First-principles data

| compound | space group | system | method | substitution energy [eV] |
|---|---|---|---|---|
| tin selenide (SnSe) | I4/m, #87 | point defect Bi_Sn, on 1 of 12 sublattice sites | r2SCAN | 1.04 |